DFT results

According to GGA-PBE, a neutral Ni monovacancy (V_Ni) in RuNiGe4 in R-3m (24-atom cell, from the pure elements) has a ΔE_f of 1.37 eV. According to PET-OMat-S (machine-learned potential), HfSeTe in P3m1 (remark: doubtful: it includes the strain energy of another functional's geometry) has an enthalpy of formation of -1.08 eV/atom. At the r²SCAN level, In4Ga2P3Sb2As in Cm (remark: doubtful: it includes the strain energy of another functional's geometry) shows an enthalpy of formation of -0.30 eV/atom. According to HSE06@PBE, a neutral native N interstitial (N_i) in beta-trigermanium tetranitride in P6_3/m (28-atom cell) (remark: doubtful) has a theoretical largest energy gap near the Fermi level of 2.112 eV. According to GGA-PBE, a neutral Mg monovacancy (V_Mg) in YbMg2Bi2 in P-3m1 (under -1.2% of biaxial strain in the (0001) plane, 30-atom cell, from the pure elements) (remark: doubtful) has a ΔE_f of 1.68 eV. According to GGA-PBEsol, MgCdSnGeO6 in R3 has a m_e* of 0.24 m0. According to PW91, the (010) face of dicalcium stannate in Pbam (14.5 Å film) has an E_vac − E_CBM of 2.35 eV. According to MACE-MPA-0 (machine-learned potential), a neutral O monovacancy (V_O) in scandium oxysulphide in P6_3/mmc (30-atom cell, from the pure elements) has a ΔE_f of 5.80 eV.